Mg4ZrNb3N8 (magnesium zirconium niobium nitride) (space group R-3m), lead-on-niobium substitution (Pb_Nb), 1/6 substitution | HSE12s | DOS near E_F (about ±0.4 eV) 0.207 states/eV per atom
Ca2Cu3NiAs4 (calcium copper nickel arsenide) (space group P-4m2), neutral arsenic-site vacancy (V_As) (site 3 of 3), 30-atom host supercell | r2SCAN+SOC | DOS near E_F (about ±0.4 eV) 0.441 states/eV per atom
NbNiSi (niobium nickel silicide) (space group Imma) | BEEF-vdW | DOS near E_F (about ±0.4 eV) 0.665 states/eV per atom
Cu2TiTe3 (copper titanium telluride), ultrathin sheet | DFT-PBEsol | DOS near E_F (about ±0.4 eV) 0.345 states/eV per atom
Hf3Zr3NbN8 (hafnium zirconium niobium nitride) (space group R-3m), lead-on-zirconium substitution (Pb_Zr), 1/6 substitution | DFT-r2SCAN | DOS near E_F (about ±0.4 eV) 0.258 states/eV per atom
Y5Ir2Sb (yttrium iridium antimonide) (space group Fmmm), neutral antimony-site vacancy (V_Sb), 32-atom host supercell | DFT-PBEsol | DOS near E_F (about ±0.4 eV) 0.876 states/eV per atom
Nb2CuC MAX phase, neutral carbon-site vacancy (V_C), 32-atom host supercell | DFT-PBEsol | DOS near E_F (about ±0.4 eV) 0.683 states/eV per atom
YNi2Zn3 intermetallic (space group P6/mmm), neutral yttrium-on-nickel antisite defect (Y_Ni), 36-atom host supercell | DFT-PBEsol | DOS near E_F (about ±0.4 eV) 0.557 states/eV per atom
AgIn4SbSe8 (space group R3m) | N12 | DOS near E_F (about ±0.4 eV) 0.170 states/eV per atom
Mo3S3I (space group R-3), Te substituting for I, 1 in 4 | DFT (LDA) | DOS near E_F (about ±0.4 eV) 0.600 states/eV per atom
HfPd12In3 (space group P4/mmm) | HISS | DOS near E_F (about ±0.4 eV) 0.285 states/eV per atom
HfCo4Ag (space group F-43m), Pb substituting for Ag, 1 in 4 | DFT-PBEsol | DOS near E_F (about ±0.4 eV) 1.269 states/eV per atom | spin polarisation in the vicinity of the Fermi level -51.26 % | net magnetic moment of the simulation cell (spin only) 15.97 μB | highest spin moment of any atom 1.138 μB
Sr2Rh5Ge4 (strontium rhodium germanide) (space group Fmmm), aluminum-on-germanium substitution (Al_Ge), 1/12 substitution | DFT-r2SCAN | DOS near E_F (about ±0.4 eV) 0.364 states/eV per atom
AgCu2 intermetallic (space group Fd-3m), neutral silver-on-copper antisite defect (Ag_Cu), 48-atom host supercell | DFT-r2SCAN | DOS near E_F (about ±0.4 eV) 0.275 states/eV per atom
LaRh6Sn4 intermetallic (space group P-6m2), indium-on-tin substitution (In_Sn) (6-fold site), dopant: In, 12.5% | r2SCAN-L | DOS near E_F (about ±0.4 eV) 0.522 states/eV per atom
Sc3GaO (scandium gallium oxide) (space group P6_3/mmc) | DFT-PBEsol | DOS near E_F (about ±0.4 eV) 0.791 states/eV per atom
Ti4Si2CN (space group P-3m1), Ga substituting for Si, 1 in 8 | DFT-HSE06 | DOS near E_F (about ±0.4 eV) 0.322 states/eV per atom
TaCr3S8 (space group R-3m) | AM05 | DOS near E_F (about ±0.4 eV) 0.535 states/eV per atom | spin polarisation in the vicinity of the Fermi level 75.42 % | highest spin moment of any atom 2.576 μB
Ni2CuAl4 intermetallic (space group R3m), neutral aluminum-site vacancy (V_Al) (site 1 of 4), 28-atom host supercell | DFT-PBEsol | DOS near E_F (about ±0.4 eV) 0.515 states/eV per atom
TaPtS2Se2 (space group P3m1), niobium-on-tantalum substitution (Nb_Ta), 1/4 substitution | r2SCAN+rVV10 | DOS near E_F (about ±0.4 eV) 0.301 states/eV per atom
hafnium indium carbide (Hf2InC) (space group R3m) | DFT-HSE06 | DOS near E_F (about ±0.4 eV) 0.219 states/eV per atom
Sr5Au2Sn5 intermetallic (space group C2/m), neutral strontium-on-tin antisite defect (Sr_Sn) (8-fold site), 36-atom host supercell | DFT-HSE06 (remark: doubtful: a label or description may not fit the structure that was computed) | DOS near E_F (about ±0.4 eV) 0.384 states/eV per atom
TaNb5C6 (tantalum niobium carbide) (space group R32), oxygen-on-carbon substitution (O_C) (site 3 of 3), 1/12 substitution | DFT-PBEsol | DOS near E_F (about ±0.4 eV) 0.459 states/eV per atom
rock-salt hafnium(IV) carbide, zinc-on-hafnium substitution (Zn_Hf), 1/16 substitution | DFT-HSE06 | DOS near E_F (about ±0.4 eV) 0.181 states/eV per atom